Calculated properties

- ScInN2 (R-3m): DFT-PBEsol (remark: doubtful: it includes the strain energy of another functional's geometry) formation energy per atom -0.96 eV per atom
- ZrSi$_4$C$_3$Ge$_2$ (P3m1): DFT (LDA) (remark: doubtful: it includes the strain energy of another functional's geometry) formation energy per atom 0.05 eV per atom
- fluorite-type PtGa$_2$: SCAN (remark: doubtful: it includes the strain energy of another functional's geometry) formation energy per atom -0.77 eV per atom
- SiGeO$_4$ (P$\bar{4}$m2): DFT-PBE (remark: doubtful: it includes the strain energy of another functional's geometry) formation energy per atom -1.97 eV per atom
- Ge$_4$STe$_3$ (Pm): DFT (LDA) formation energy per atom -0.13 eV per atom
- Al$_2$GaNP$_2$ (P3m1): DFT-PBE formation energy per atom -0.45 eV per atom
- Ag$_2$CaNI (P4/mmm): DFT-PBE formation energy per atom -0.21 eV per atom
- TlCoHfF7 (Cmcm): PBE+U formation energy per atom -3.22 eV per atom
- Pb$_4$C$_3$Ge (R3m): SCAN (remark: doubtful: it includes the strain energy of another functional's geometry) formation energy per atom 1.24 eV per atom
- aluminum orthovanadate (I4$_1$/a): MS2 (remark: doubtful: it includes the strain energy of another functional's geometry) formation energy per atom -2.56 eV per atom
- Ge3Sn (Fm-3m): LAK (remark: doubtful: it includes the strain energy of another functional's geometry) formation energy per atom 0.71 eV per atom
- Mo3RuNi2Si3 (P3m1): DFT-PBEsol (remark: doubtful: it includes the strain energy of another functional's geometry) formation energy per atom -0.07 eV per atom
- Mn$_3$Sn (P6$_3$/mmc), ferromagnetic: AM05 formation energy per atom 0.11 eV per atom
- SrNbO3 (P4/mbm): DFT (LDA) (remark: doubtful: it includes the strain energy of another functional's geometry) formation energy per atom -3.18 eV per atom
- ScInO$_3$ (R3c): DFT (LDA) formation energy per atom -2.84 eV per atom
- PdNiGe$_2$ (Pmn2$_1$): DFT-PBE formation energy per atom -0.29 eV per atom
- Sc$_4$InN$_5$ (C2/m): DFT-PBE (remark: doubtful: it includes the strain energy of another functional's geometry) formation energy per atom -1.70 eV per atom
- 2H-SiGe: AM05 (remark: doubtful: it includes the strain energy of another functional's geometry) formation energy per atom 0.03 eV per atom
- GeSe (P63mc): DFT (LDA) formation energy per atom -0.06 eV per atom; vs measured: GeSe (Pnma): formation enthalpy = -50.3 kJ/mol (298.15 K, fluorine combustion calorimetry)
- Li$_3$Cr$_4$O$_8$ (R$\bar{3}$m): PBE+U formation energy per atom -2.32 eV per atom
- ScIn$_2$P$_2$As (P$\bar{6}$m2): PBE+D3(BJ) formation energy per atom -0.20 eV per atom
- Pd$_2$CoNiGe$_2$ (P$\bar{6}$m2): PET-OMat-S (machine-learned potential) formation energy per atom -0.29 eV per atom
- WMo$_2$GeSi$_5$ (Cm): DFT-r2SCAN formation energy per atom -0.33 eV per atom
- cubic cesium lead trifluoride (Pm$\bar{3}$m): DFT-PBEsol (remark: doubtful: it includes the strain energy of another functional's geometry) formation energy per atom -2.50 eV per atom